{"compound": "In2IrLaTe", "space_group": "P4/mmm, tetragonal", "method": "r2SCAN+rVV10", "ħω_p (intraband, unscreened) [eV]": 2.67, "smallest principal Drude plasma energy ħω_p [eV]": 2.34, "lowest plasmon energy ħω_pl [eV]": 10.81, "solar absorptivity of the opaque material [%]": 62, "daylight transmission at 10 nm thickness [%]": 32, "bandwidth of hyperbolic dispersion [eV]": 0.00}
{"compound": "Zr3GeP", "space_group": "Cmcm", "method": "r²SCAN", "Vzz at the Ge nucleus [×10²¹ V/m²]": -5.21, "EFG asymmetry parameter η at the Ge site": 0.83, "Ge quadrupolar coupling constant CQ (absolute value) [MHz]": 24.7, "highest nuclear quadrupole resonance frequency of germanium [MHz]": 3.87, "Vzz at the P nucleus [×10²¹ V/m²]": -1.80, "EFG asymmetry parameter η at the P site": 0.52}
{"compound": "MoBaO4", "space_group": "C2/m, monoclinic", "method": "r²SCAN", "conduction-band effective mass 10° off the bc-plane normal [m0]": 7.1, "electron effective mass along a direction 10° from [001] [m0]": 19, "effective mass of electrons along the crystallographic b axis [m0]": 19}
{"compound": "ZnPd3Sr4", "space_group": "Pmm2, orthorhombic", "method": "r²SCAN", "bandwidth of hyperbolic dispersion [eV]": 0.00, "absorptive part ε2 of the interband dielectric function averaged from 800 to 2500 nm": 23}